Simulation summary

compound; space group; system; functional; remark; electron effective mass [electron masses]; observed
Sc2Al2B3N7; Imm2; on the lattice of Ga2Al2B3N7; r²SCAN; -; 0.50; -
BTe; Fmm2; -; r²SCAN+rVV10; doubtful; 0.36; -
H3 O4 P1; Cm; -; HSE06+D3; doubtful: it relaxed to a cell whose proportions differ from the given one's by over 8%; 0.52; -
Ba3 F18 Ge1 Sn2; R32; -; r²SCAN; -; 0.77; -
Ag1 Cd1 Ga1 Te3; Cc; -; r²SCAN; -; 0.07; -
Ba2 Cl1 N1; R-3m; -; vdW-DF2; -; 0.64; -
Se1 Sn1; P2_1/m; -3% strain along [100], no Poisson relaxation; r²SCAN+rVV10; doubtful: the gap is so narrow that the bands may be inverted; 0.18; -
H6 Mg1 Sr2; P-3m1; -; r²SCAN; doubtful; 0.42; -
CH3I; P2_1/c; -; SOGGA11; -; 2.08; -
Ga1 In1 Na2 Se4; I-4; -; AM05; -; 0.23; -
RbK2Cu3P2; R-3m; +0.75% uniaxial strain along [11-20]; r²SCAN; doubtful; 0.41; -
Ag2 Mg1 Se4 Zr1; I-4; +3.6% (001) biaxial strain, out-of-plane dimension fixed; M06-SX; -; 0.52; -
Cs2 F6 La1 Rb1; Fm-3m; -; SOGGA; -; 0.49; -
As1 Li2 O4 Y1; P2/m; -; PBEsol; doubtful; 0.58; -
F2 O6 P2 Ti1; P-3m1; -; r²SCAN+D3(BJ); doubtful; 1.49; -
cubic double perovskite Sr2AlNbO6; -; +3.6% axial strain in the [111] direction; GLLB-SC; -; 1.17; -
C2 Hg1 N2 Se2; C2/m; at a pressure of 1 GPa; rev-vdW-DF2; -; 0.72; -
C7H8O2Te; P-1; at 2 GPa; LDA; -; 1.67; -
Ca1 O8 P2 Ti1; C2/m; -; PBEsol; doubtful; 2.30; -
F6 In1 Sb1; R-3; -; HSE06; doubtful: two programs disagree under PBEsol; 0.77; -
Al8P2As4BiSb; I-42m; on the lattice of Ga8P2As4BiSb; PBEsol; -; 0.30; -
α-Si3N4; -; +3.6% shear deformation between [0001] and [11-20]; GFN1-xTB (tight binding); -; 0.94; Si3N4 (amorphous): electron mass 0.5 m_e (film, approximate value)
AuGaCl4; I-4; -; r²SCAN; -; 0.47; -
POF; P21; -; LDA; doubtful; 0.96; -
C10H8FNO2S; P-1; -; mBEEF; doubtful; 4.79; -
O6 Sn1 Sr2 Zr1; Fm-3m; -; LDA+U; -; 0.37; -
Cu2GaAlS4; I-4; -; vdW-DF3-opt2; -; 0.18; -
2H-BaNiO3; -; -; PBEsol; -; 1.28; -
Ba10 N4 S3 Se1; P1; -; PBEsol; -; 0.36; -
Cd3 Mg1 S1 Te3; P3m1; -; PBEsol; -; 0.10; -
C12H9NOS2; P2_1/c; -; r²SCAN+D3(BJ); doubtful: the cell isn't fully relaxed; 4.25; -
wurtzite GaAs; -; -3% equibiaxial strain in (11-20); r²SCAN; -; 0.15; unstrained GaAs (zincblende, F-43m): electron mass 0.07 m_e